First-principles data

* N1 Ti1 in Fm3̄m, cubic, square-microfaceted, densely packed step (type A) on the (111) surface, terminated by Ti atoms,, single-layer unreconstructed step on the (112) vicinal, terrace width 6.9 Å, second most stable termination in PBEsol at mid-range chemical potentials, lowest-CN site Ti (CN = 3), ΔN_N = +0.33 per period relative to the stoichiometric crystal and terraces: r2SCAN+rVV10 on rescaled PBEsol geometries (remark: this method missed its lab check; run without spin, though a magnetic state lies lower; the unreconstructed terrace may be unstable against steps) step-edge formation energy per repeat (Δμ at the centre of the window between the elemental limits) -443 meV, step line energy at the midpoint of the chemical potential range bounded by the pure elements -148.1 meV/Å, step formation energy per period in the Ti-rich limit (μ_Ti of pure Ti) 238 meV, step formation energy per period in the N-rich limit (μ_N of pure N) -1125 meV
* gaseous Ta(OEt)4, name: tetraethoxotantalum: G0W0@ωB97X-D3(BJ)//ωB97X-D3(BJ) (remark: not checked against measurements) binding energy of occupied level 1 counted down from the HOMO, degenerate levels counted once 6.2 eV, binding energy of occupied level 2 counted down from the HOMO, degenerate levels counted once 9.7 eV, binding energy of occupied level 3 counted down from the HOMO, degenerate levels counted once 10.2 eV, binding energy of occupied level 4 counted down from the HOMO, degenerate levels counted once 10.4 eV, binding energy of occupied level 5 counted down from the HOMO, degenerate levels counted once 11.0 eV, binding energy of occupied level 6 counted down from the HOMO, degenerate levels counted once 11.4 eV
* clean Si(111) surface in its 2×2 reconstruction with adatoms, band of the symmetric Si-H stretch of SiH3 bonded to Si (one mode per cell) at the reacting site after the step Si2H6(g) → Si2H5* + H* (at an adatom and the nearest rest atom (bare Si and bare Si)), lateral cell size 1.5 nm²: rev-vdW-DF2 (remark: not checked against measurements; the product may have lower forms) out-of-plane IR intensity per cell 0.4 km/mol
* t-PbZr₀.₅Ti₀.₅O₃(001) (space group P4mm) between VN(001) electrodes in short circuit, 17 cation planes thick, ending in (Zr,Ti)O2, ordered alloy, rock-salt VN strained to fit the film, abrupt single-domain model, at the interface that the polarization points toward: r2SCAN+rVV10 (remark: not checked against measurements) interlayer spacing between the last cation layer of the film and the first electrode layer 2.02 angstrom, corrugation of the electrode plane nearest the film 0.24 angstrom, net Bader charge on the half of the electrode adjacent to the interface 0.28 e/nm², mean O Bader charge (outermost O sites of the film) -1.30 e, height of the film's outermost O atom relative to its last cation plane -0.16 angstrom